DFT results

Calculations on a single Co adatom at a close-packed step of V(110) with RPBE (remark: the adatom is metastable, as it's lower once it enters or rearranges the surface; functionals disagree on its spin) yield a total-energy difference, adatom at the base of the step minus adatom on the terrace of -0.434 eV.
Calculations on an isolated Sn adatom at a close-packed step edge of Nb(110) with DFT (PBEsol) yield a total-energy difference, adatom at the base of the step minus adatom on the terrace of -1.105 eV.
Calculations on a lone Sn adatom at a square-microfaceted A step on Ag(111) with RPBE yield a total-energy difference, adatom at the base of the step minus adatom on the terrace of -0.664 eV.
Calculations on an isolated Hf adatom at a close-packed step edge of W(110) with RPBE yield a total-energy difference, adatom at the base of the step minus adatom on the terrace of -0.800 eV.
Calculations on a single rhodium adatom at the B-type step edge, with its triangular microfacet, on hafnium (0001) with r²SCAN+rVV10 (remark: the slab's magnetism may be an artefact) yield a total-energy difference, adatom at the base of the step minus adatom on the terrace of -0.646 eV.
With DFT (PBEsol), we obtain for an isolated Pd adatom at a close-packed step edge of Rh(100) a total-energy difference, adatom at the base of the step minus adatom on the terrace of -0.383 eV.
Calculations on a lone Rh adatom at a square-microfaceted A step on Al(111) with RPBE (remark: the adatom is metastable, as it's lower once it enters or rearranges the surface) yield a total-energy difference, adatom at the base of the step minus adatom on the terrace of -1.030 eV.
With DFT (PBEsol), we obtain for an isolated Bi adatom at a close-packed step edge of Cu(100) a total-energy difference, adatom at the base of the step minus adatom on the terrace of -0.370 eV.